First-principles data

formula; symmetry; system; method; result
PtTl4; Im-3m; pressurized to 2 GPa; PBE; density of states N(E) averaged over approximately EF ± 0.2 eV 0.568 states/eV per atom
Ag3Cu3Sn2; Pm; +1.5% biaxial strain in the (001) plane; r2SCAN; density of states N(E) averaged over approximately EF ± 0.2 eV 0.233 states/eV per atom
La2FeAlO6; P4/mmm; -; PBEsol; "density of states N(E) averaged over approximately EF ± 0.2 eV 0.259 states/eV per atom; spin polarization around the Fermi energy -58.05 %"
Ti3VC2N2; Cm; (001) plane strained biaxially by -3.6%; optB88-vdW; density of states N(E) averaged over approximately EF ± 0.2 eV 0.409 states/eV per atom
SnHgSe2; R-3m; -; PBE; "density of states N(E) averaged over approximately EF ± 0.2 eV 0.372 states/eV per atom; average vF 6.323 10⁵ m/s"
TaVRu2; P4/mmm; (001) plane strained biaxially by -2.25%; WC; "density of states N(E) averaged over approximately EF ± 0.2 eV 0.832 states/eV per atom; average vF 4.056 10⁵ m/s"
Ag2In; P63/mmc; -; PBE; density of states N(E) averaged over approximately EF ± 0.2 eV 0.226 states/eV per atom
In3NAs2; P3m1; -; PBEsol; density of states N(E) averaged over approximately EF ± 0.2 eV 0.133 states/eV per atom
HgCdSb; F-43m; cell parameters taken from AgCdSb; PBEsol; "density of states N(E) averaged over approximately EF ± 0.2 eV 0.471 states/eV per atom; average vF 9.534 10⁵ m/s"
CuGeSb2Te5; P3m1; -1% [1-100] uniaxial strain; vdW-DF-C09; density of states N(E) averaged over approximately EF ± 0.2 eV 0.450 states/eV per atom
Li2PtGa; F-43m; -; PBE; "density of states N(E) averaged over approximately EF ± 0.2 eV 0.346 states/eV per atom; average vF 8.503 10⁵ m/s"
PtCo3SiS2; R-3m; -; PBE; "density of states N(E) averaged over approximately EF ± 0.2 eV 0.727 states/eV per atom; spin polarization around the Fermi energy 6.03 %; highest spin magnetic moment among all atomic sites 0.686 μB"